DFT results

HSE06 with spin-orbit coupling where it matters, over all directions predicts that Cd4Te3S (No. 160) (carriers: both) has an electron effective mass of 0.13 m₀.
HSE06 with spin-orbit coupling where it matters, over all directions predicts that PbFCl-type zirconium oxysulfide has an electron effective mass of 0.40 m₀.
HSE06 with spin-orbit coupling where it matters predicts that Sr8BiSb3Se2 (C2) (carriers: both) has an electron effective mass of 0.29 m₀.
HSE06 with spin-orbit coupling where it matters predicts that InZn3PTe3 (No. 160) (carriers: both) has an electron effective mass of 0.13 m₀.
HSE06 with spin-orbit coupling where it matters gives Zn2HgSbI3 (No. 25) (carriers: both) an electron effective mass of 0.22 m₀.
r²SCAN gives BiAsO3 (No. 14) an electron effective mass of 0.80 m₀.
HSE06 with spin-orbit coupling where it matters, over all directions gives the barium magnesium cadmium arsenide Ba3Mg2Cd4As6 (No. 139) (carriers: both) an electron effective mass of 0.31 m₀.
HSE06 with spin-orbit coupling where it matters, over all directions predicts that Ga2HgSi4Se2 (No. 194) (carriers: electrons) has an electron effective mass of 0.39 m₀.
HSE06 with spin-orbit coupling where it matters, over all directions predicts that GaZnYCaAs2O2 (No. 160) has an electron effective mass of 0.15 m₀.
HSE06 with spin-orbit coupling where it matters, over all directions gives Cd5OS4 (I-4m2) an electron effective mass of 0.18 m₀.
r2SCAN+rVV10, without spin-orbit coupling, over all directions predicts that Ni2Zr3S6 (R3) has an electron effective mass of 0.85 m₀.
HSE06 with spin-orbit coupling where it matters predicts that the thallium indium fluoride TlInF6 (No. 31) has an electron effective mass of 0.39 m₀.
r2SCAN+rVV10, without spin-orbit coupling, over all directions predicts that Sn2Ra3O5S2 (No. 139) has an electron effective mass of 0.23 m₀.
HSE06 with spin-orbit coupling where it matters, over all directions gives MoTeSe (P63mc) an electron effective mass of 0.53 m₀.
HSE06 with spin-orbit coupling where it matters, over all directions gives the copper cadmium gallium sulfide CuCd2GaS4 (No. 8) an electron effective mass of 0.20 m₀.
HSE06 with spin-orbit coupling where it matters, over all directions predicts that half-Heusler NbIrGe (F-43m) has an electron effective mass of 0.27 m₀.
HSE06 with spin-orbit coupling where it matters, over all directions gives Sr4Sb2Se (Pbam) an electron effective mass of 0.25 m₀.
HSE06 with spin-orbit coupling where it matters, over all directions predicts that zinc hexafluorostannate (ZnSnF6) (No. 225) has an electron effective mass of 0.47 m₀.
HSE06 with spin-orbit coupling where it matters, over all directions gives Cd3I5Cl (No. 157) an electron effective mass of 0.61 m₀.
HSE06 with spin-orbit coupling where it matters, over all directions predicts that TaIrGe (F-43m) has an electron effective mass of 0.30 m₀.
r2SCAN, without spin-orbit coupling, over all directions gives HfTa2TeO10 (I-4m2) an electron effective mass of 0.73 m₀.
r²SCAN predicts that silicon pyrophosphate (SiP2O7) (No. 176) has an electron effective mass of 0.53 m₀.
HSE06 with spin-orbit coupling where it matters, over all directions gives GaGe2P (No. 122) (carriers: electrons) an electron effective mass of 0.21 m₀.
r2SCAN, without spin-orbit coupling, over all directions gives Na2GeS3 (No. 14) an electron effective mass of 0.73 m₀.
r2SCAN, without spin-orbit coupling, over all directions gives MgZn4O5 (Cmc21) an electron effective mass of 0.26 m₀.
HSE06 with spin-orbit coupling where it matters, over all directions predicts that AlSi4As (P3m1) has an electron effective mass of 0.33 m₀.
r²SCAN predicts that HfAs2O7 (P63/m) has an electron effective mass of 0.64 m₀.
HSE06 with spin-orbit coupling where it matters, over all directions gives Na4CdP2 (Cc) (carriers: electrons) an electron effective mass of 0.13 m₀.
HSE06 with spin-orbit coupling where it matters predicts that the calcium indium gallium oxide CaInGaO4 (No. 62) (carriers: electrons) has an electron effective mass of 0.30 m₀.
HSE06 with spin-orbit coupling where it matters, over all directions gives IrSiSe (P21/c) (carriers: electrons) an electron effective mass of 0.54 m₀.
HSE06 with spin-orbit coupling where it matters, over all directions predicts that GaMgAsS (No. 160) has an electron effective mass of 0.11 m₀.
HSE06 with spin-orbit coupling where it matters, over all directions predicts that MgSb2I2 (No. 166) has an electron effective mass of 0.36 m₀.